Calculated properties

tungsten titanium selenide WTiSe4 in Cmmm
functional: PET-MAD-S 1.6 (machine-learned potential)
E_f: -0.65 eV/atom

SnReSSe3 in Pm
functional: MS-PBEl
remark: doubtful: it includes the strain energy of another functional's geometry
E_f: -0.09 eV/atom

intermetallic Sc2PdAuGa4 in Amm2
functional: TM
E_f: -0.71 eV/atom

Cu2AlBS4 in Aem2
functional: HSE06
E_f: -0.66 eV/atom

gold silver arsenide Au2Ag6As in Immm
functional: r2SCAN+SOC
remark: doubtful: it includes the strain energy of another functional's geometry
E_f: 0.01 eV/atom

W6Fe7 in R-3m
functional: PET-OMat-S (machine-learned potential)
E_f: -0.03 eV/atom

niobium platinum selenide NbPt4Se10 in C2/m
functional: MACE-MPA-0 (machine-learned potential)
remark: doubtful: it includes the strain energy of another functional's geometry
E_f: -0.43 eV/atom

cesium iron fluoride Cs2FeF5 in P4/mmm
functional: r2SCAN+rVV10
E_f: -2.93 eV/atom

YHfPt6 in Cmmm, Cmmm order
functional: MACE-MPA-0 (machine-learned potential)
E_f: -1.06 eV/atom

rubidium aluminum sulfide RbAlS2 in P4_2/m
functional: LDA
E_f: -1.34 eV/atom

HfV3Co4Si4 in Pm
functional: PBEsol
E_f: -0.71 eV/atom

beryllium copper zirconium sulfide BeCu2ZrS4 in Ama2
functional: mBEEF
remark: doubtful: it includes the strain energy of another functional's geometry
E_f: -0.96 eV/atom